First-principles data

r2SCAN gives Zr2Si2TeSe in P4mm (-2% biaxial strain in the (110) plane) a minimum optical phonon frequency ω_min at the Γ point (imaginary modes negative) of 87.26 cm-1.
MACE-MPA-0 (machine-learned potential) predicts that NaCd2GaO4 in I-42m (on the lattice of AgCd2GaO4) has a minimum optical phonon frequency ω_min at the Γ point (imaginary modes negative) of 90.32 cm-1.